At the HSE06 level, hexagonal Mg3Y3PtPd2 (P-62m, hexagonal) (remark: doubtful: it includes the strain energy of another functional's geometry) shows a formation energy of -0.87 eV/atom.
According to PET-MAD-S 1.6 (machine-learned potential), hexagonal Y2Ir3Ga (P6_3/mmc, hexagonal) has a formation energy of -0.91 eV/atom.
According to PET-MAD-S 1.6 (machine-learned potential), rhombohedral Sn3Cu2Ag (R-3c, rhombohedral) has a formation energy of 0.07 eV/atom.
According to LDA, ScCuB (Cmcm) (remark: doubtful: it includes the strain energy of another functional's geometry) has a formation energy of -0.50 eV/atom.
According to MACE-MPA-0 (machine-learned potential), InNbO4 (C2/c) has a formation energy of -2.27 eV/atom.
According to r2SCAN, BaSr (I41/amd) has a formation energy of 0.00 eV/atom.
According to HSE06, orthorhombic CaMg2CdTeSe3 (Immm, orthorhombic) has a formation energy of -1.23 eV/atom.
At the HSE06 level, trigonal Nb4RuRhAl6 (P-3m1, trigonal) shows a formation energy of -0.65 eV/atom.
At the MACE-MPA-0 (machine-learned potential) level, monoclinic CdHg2Te3 (Cc, monoclinic) shows a formation energy of -0.29 eV/atom.
According to PET-OMAD-S (machine-learned potential), rhombohedral Hf4Zr3Ti3CuRh (R3m, rhombohedral) has a formation energy of -0.08 eV/atom.
At the MACE-MPA-0 (machine-learned potential) level, Cd4Zn2Se3STe2 (Cm) shows a formation energy of -0.54 eV/atom.
At the r²SCAN+D3(BJ)+SOC level, hexagonal HfAuZn4 (P6/mmm, hexagonal) (remark: doubtful: it includes the strain energy of another functional's geometry) shows a formation energy of -0.25 eV/atom.
According to r²SCAN+SOC, MgNb2Ir3 (P4/mmm) (remark: doubtful: it includes the strain energy of another functional's geometry) has a formation energy of -0.54 eV/atom.
At the LDA level, hexagonal Ta4AlB10 (P6/mmm, hexagonal) (remark: doubtful: it includes the strain energy of another functional's geometry) shows a formation energy of -0.58 eV/atom.
At the PBEsol level, monoclinic ZrTiPd2Si4 (Pm, monoclinic) shows a formation energy of -0.59 eV/atom.
At the vdW-DF3-opt2 level, rhombohedral Cd2Zn2Se3Te (R3m, rhombohedral) (remark: doubtful: it includes the strain energy of another functional's geometry) shows a formation energy of -0.53 eV/atom.
At the LDA level, orthorhombic CaPbSn2Te4 (Imma, orthorhombic) (remark: doubtful: it includes the strain energy of another functional's geometry) shows a formation energy of -0.65 eV/atom.
At the BEEF-vdW level, monoclinic Cd2Sn2Bi3Sb (C2, monoclinic) (remark: doubtful: it includes the strain energy of another functional's geometry) shows a formation energy of 0.06 eV/atom.
At the r²SCAN+SOC level, a freestanding sheet of monoclinic ZrSe2I2 (C2/m, monoclinic) (1L) (remark: doubtful: it includes the strain energy of another functional's geometry) shows a formation energy of -1.12 eV/atom.
At the PET-OMAD-S (machine-learned potential) level, rhombohedral Hf2TaSe6 (R-3, rhombohedral) (remark: doubtful: it includes the strain energy of another functional's geometry) shows a formation energy of -1.13 eV/atom.
At the HSE06 level, orthorhombic Ni6SnGeSe8 (Imm2, orthorhombic) (remark: doubtful: it includes the strain energy of another functional's geometry) shows a formation energy of -0.14 eV/atom.
According to r²SCAN+SOC, Mg3LaAl8 (P3m1) has a formation energy of -0.15 eV/atom.
At the r2SCAN level, monoclinic Mg2SiGeO6 (C2/m, monoclinic) shows a formation energy of -2.56 eV/atom.
According to r2SCAN, orthorhombic Cd3ZnTe4 (Pmc2_1, orthorhombic) has a formation energy of -0.55 eV/atom.
According to SOGGA, monoclinic Ta2PtPd4 (C2/m, monoclinic) (remark: doubtful: it includes the strain energy of another functional's geometry) has a formation energy of -0.53 eV/atom.
According to PBEsol, orthorhombic Rb8K4As3P (Imm2, orthorhombic) has a formation energy of -0.27 eV/atom.
According to PBEsol, CdHg3S2Te2 (Amm2) has a formation energy of -0.24 eV/atom.
At the OFR2 level, monoclinic Tl5In3C6 (Pm, monoclinic) (remark: doubtful: it includes the strain energy of another functional's geometry) shows a formation energy of 1.19 eV/atom.
At the rev-vdW-DF2 level, triclinic HfTiTa2Se8 (P-1, triclinic) shows a formation energy of -1.01 eV/atom.
At the r²SCAN+SOC level, orthorhombic Ba3Rh3Cu2IrSn6 (F222, orthorhombic) (remark: doubtful: it includes the strain energy of another functional's geometry) shows a formation energy of -0.49 eV/atom.
According to HSE06, cubic Ta3Fe (Pm-3n, cubic) has a formation energy of 0.32 eV/atom.
According to r2SCAN, orthorhombic Ta2Au (Fmmm, orthorhombic) has a formation energy of -0.11 eV/atom.